Computed values

Crystal & Symmetry & Case & Functional & Result \\
\hline
rhombohedral LaTlS$_{2}$ & R$\bar{3}$m, no. 166 & with the lattice vectors of LaTlSe$_{2}$ & optB88-vdW & hole mass (harmonic mean over directions) 0.469 m_e; shear modulus (Hill average) 17.71 GPa; Young's modulus (Hill average) 43.63 GPa; elastic constant C11 61.64 GPa; elastic constant C12 15.75 GPa \\
trigonal InAlN$_{2}$ & P3m1, no. 156 & - & DFT-PBEsol & hole mass (harmonic mean over directions) 0.401 m_e \\
triclinic C$_{6}$Al$_{2}$Cl$_{10}$N$_{2}$S$_{4}$ & P$\bar{1}$, no. 2 & P = 1.5 GPa & r2SCAN+D3(BJ) & hole mass (harmonic mean over directions) 3.206 m_e \\
orthorhombic BaSrGa$_{2}$Cl$_{10}$ & Imm2, no. 44 & - & DFT-PBEsol & hole mass (harmonic mean over directions) 1.446 m_e \\